{"compound": "Sc2Te3", "space_group": "R-3c", "method": "r2SCAN+rVV10", "elastic shear modulus [GPa]": 27, "Young's modulus [GPa]": 69}